compound, symmetry, theory, remark, energy relative to the composition-weighted average of HfS2 and TiS2 in their P-3m1 forms [meV atom⁻¹]
HfTi3S8, P-3m1, DFT-PBE, doubtful: it includes the strain energy of another functional's geometry, 13.16